Computed values

We ran DFT-PBE on Y$_{4}$Bi$_{3}$Sb (Pm$\bar{3}$m) (+3% shear strain between [110] and [001]) (remark: without LO-TO splitting) and found that its highest optical phonon frequency at Γ is 150 cm^-1.
When InSc$_{2}$AlN$_{4}$ (P3m1) is calculated with PET-OMAD-S (machine-learned potential) (remark: without LO-TO splitting), the highest optical phonon frequency at Γ is 714 cm^-1.
When TlGaBi$_{2}$ (P4/mmm) is calculated with PET-OMAD-S (machine-learned potential) (remark: without LO-TO splitting), the highest optical phonon frequency at Γ is 85 cm^-1.
When HfSeTe (P2/m) (+2.4% uniaxial strain along [100]) is calculated with PBE+D3(BJ) (remark: without LO-TO splitting), the highest optical phonon frequency at Γ is 204 cm^-1.